Calculated properties

We ran rev-vdW-DF2 on Al/Rh-terminated RhAl(110) with one Al atom 2.2 Å below the surface replaced by Mg and found that its z(Mg) − z(top atoms of clean surface) is -2.19 angstrom, its displacement Δr of Mg from its nominal lattice site is 0.00 angstrom, its nearest-neighbor Mg–Rh distance is 2.57 angstrom, its nearest-neighbor Mg–Al distance is 2.97 angstrom, its Bader effective charge of Mg is 1.52 e and its maximum host-atom displacement Δr$_{max}$ is 0.08 angstrom. We ran r2SCAN+rVV10 on the reaction O-H* + BCl3 → O-BCl2* + HCl (first ligand exchange) on OH-terminated amorphous InGaZnO$_{4}$ (6.9 OH nm⁻²) (lateral cell size 1.16 nm²) (remark: includes a rearrangement of the surface; one patch of a glass that a learned potential made; other bonds change too) and found that its ΔZPE_ads (pre-reaction state) is 0.02 eV. When an O atom (bonded to 1 In, 1 Ga and 1 Zn; 2.59 Å from the defect) at an O vacancy (charge 0; the missing O was bonded to 3 In and 1 Ga; nearest metals Ga at 1.7 Å, In at 2.2 Å, In at 2.5 Å, In at 2.6 Å and Zn at 3.1 Å) in non-crystalline In–Ga–Zn oxide with [In]:[Ga]:[Zn] = 1:3:2 is calculated with r²SCAN (remark: not checked against measurements; a learned potential made the glass; with the core hole its sign may differ), the initial-state O 1s binding energy relative to the average for oxygen in the defect-free film is 0.01 eV and the O 1s binding energy shift in the initial-state approximation, relative to the same atom without the defect is 0.12 eV. When the reaction As-As + H2O → As-OH + H-As of one molecule with one As-As bond in vitreous As$_{2}$Se$_{3}$ (at one 2.57 Å bond picked for a low transition state and for a low product, with the attacked As bonded to 2 Se and 1 As, and the leaving As to 2 Se and 1 As at angles of 97° and 98° to the bond) is calculated with r2SCAN+rVV10 (remark: this method missed its lab check on reaction energies; a learned potential made the glass), the overall reaction energy from the free gas molecule and guest-free glass to the product (negative if downhill) is 0.28 eV. We ran GGA-PBEsol on oxygen atoms inserted at random interstitial positions in titanium disilicide (TiSi$_{2}$) (space group Cmcm) (concentration of 3.0 per 100 host sites) and found that its minimum O–O nearest-neighbor distance is 2.39 angstrom, its minimum interatomic distance r$_{min}$ for O-Ti pairs is 2.00 angstrom, its minimum interatomic distance r$_{min}$ for O-Si pairs is 1.66 angstrom, its minimum Ti–Ti nearest-neighbor distance is 3.22 angstrom, its minimum interatomic distance r$_{min}$ for Ti-Si pairs is 2.38 angstrom and its minimum Si–Si nearest-neighbor distance is 2.38 angstrom. We ran rev-vdW-DF2 on an adlayer of CN on Si-terminated HfSi(210) (axes b < c < a) (1.07 nm² cell) (remark: not checked against measurements; at best metastable in rev-vdW-DF2; lies above a mixture of thinner and denser layers in rev-vdW-DF2) and found that its integral formation energy per adsorbate at 8.4 nm⁻² coverage, vs. CH$_{4}$(g), NH$_{3}$(g) and H$_{2}$(g) is 2.52 eV. We ran scalar-relativistic Hartree-Fock on a two-atom system of uncharged Cs and Pb in free space (lowest-lying state found, measured from the free-atom dissociation limit) (remark: not checked against measurements) and found that its two-body interaction energy at 0.9 Å separation is 629.3 eV, its two-body interaction energy at 1 Å separation is 404.2 eV and its two-body interaction energy at 1.1 Å separation is 264.5 eV. We ran r2SCAN ΔSCF on As$_{\mathrm{Si}}$-Al$_{\mathrm{Si}}$ in α-quartz silica (charge 0, atom: Al with 4 O at 1.71 to 1.81 Å, part of the defect) (remark: such values missed their lab check, which had only other elements) and found that its Al 2p core-level shift with respect to Al_Si in the -1 charge state is 1.30 eV, its Al 2p initial-state CLS vs. Al_Si (q = -1) is 1.33 eV and its final-state contribution to the Al 2p core-level shift relative to Al on the Si site in charge state -1 is -0.03 eV. We ran LAK with a full core hole on r2SCAN geometries on an O atom (neighbours Zn at 1.90 Å (which has 4 O), Zn at 2.03 Å (5 O), In at 2.19 Å (5 O), In at 2.29 Å (5 O)) in non-crystalline In–Ga–Zn oxide with [In]:[Ga]:[Zn] = 3:1:2 (sample 1, generated by quenching, no defect introduced, smeared by 1 eV, energy axis anchored to the peak position measured for ZnO) (remark: not checked against measurements; a learned potential made the glass) and found that its O K-edge σ$_{abs}$ at peak 1 of 2 is 1.03 Mb and its O K-edge absorption cross section at the 2nd of 2 peaks is 0.62 Mb. When gaseous AsCl2(NEtMe) (name: dichloro(ethylmethylamino)arsine) is calculated with ωB97M-V//ωB97X-D3(BJ), the contribution of nitrogen 2p atomic orbitals to the molecular orbital that loses an electron on vertical ionization is 66 %, the contribution of hydrogen 1s atomic orbitals to the molecular orbital that loses an electron on vertical ionization is 13 %, the contribution of chlorine 3p atomic orbitals to the molecular orbital that loses an electron on vertical ionization is 9 %, the contribution of carbon 2p atomic orbitals to the molecular orbital that loses an electron on vertical ionization is 6 % and the root-mean-square orbital radius r$_{rms}$ of the electron removed by vertical ionization is 1.7 angstrom. When an O vacancy near the interface of amorphous HfO2 on amorphous InGaZn4O7 (5.5 Å into the amorphous HfO2 from interface 2, total charge +2, reaction: H in the O vacancy + H on a nearby anion → the vacancy + H2) is calculated with r²SCAN (remark: one path at one site in one model; the H2 is bound to the site; the reactants have a lower arrangement; not checked against measurements), the reaction energy ΔE$_{r}$ (E$_{FS}$ − E$_{IS}$) is 1.28 eV. We ran r²SCAN on an In atom (with a share of the trapped electrons; neighbours O at 2.15, 2.18 and 2.46 Å; nearest metal In at 2.81 Å; 2.0 Å from the defect) at an O vacancy (charge 0; the missing O was bonded to 2 In and 2 Zn; nearest metals In at 2.0 Å, In at 2.2 Å, Zn at 2.6 Å, Zn at 3.1 Å and In at 3.7 Å) in non-crystalline In–Ga–Zn oxide with [In]:[Ga]:[Zn] = 2:1:2 (remark: such values missed their lab check, which had only other elements; a learned potential made the glass; it may ionize in a larger cell) and found that its quadrupole coupling constant C_Q of ¹¹⁵In is -368 MHz and its quadrupolar asymmetry is 0.61.